compound, case, functional, remark, initial-state contribution to the O 1s binding energy shift from the average over O atoms in the defect-free film [eV], "O 1s binding energy shift in the initial-state approximation, relative to the same atom without the defect [eV]"
"In-Ga-Zn oxide (amorphous, 1:1:2 metal atomic ratio)", "O atom (bonded to 1 In and 3 Zn; 2.43 Å from the defect) at an O vacancy holding one H (charge -1; as H on metal; the missing O was bonded to 2 In and 2 Zn; nearest metals Zn at 1.6 Å, In at 1.9 Å, Zn at 2.3 Å, In at 2.8 Å and Zn at 3.5 Å)", r2SCAN meta-GGA, "not checked against measurements; a learned potential made the glass; metals trap two of the electrons, and in HSE06 such forms are almost never as stable as charge +1; without the cell's charged background, about 0.2 eV higher per unit of positive charge; with the core hole its sign may differ", -0.09, 0.08